Computed values

low-cristobalite SiO2 (101) facet terminated by single silanols at 4.9/nm², C atom (in C6H16HfN2; bonded to 3 H and C; one of 2 alike) of the adsorbed product of the step O-H* + O-Hf(NEtMe)3* → (O)2Hf(NEtMe)2* + HNEtMe (earlier: Hf(NEtMe)4 binds at O-H and loses NEtMe as HNEtMe), surface coverage 0.61 nm⁻²
functional: HSE06 ΔSCF on r2SCAN+rVV10 geometries
remark: its lab check passed, but had no case like this; the product may have lower forms
carbon 1s ionisation energy referred to the adsorbate-free surface's vacuum level after calibration against a single measured line: 290.16 eV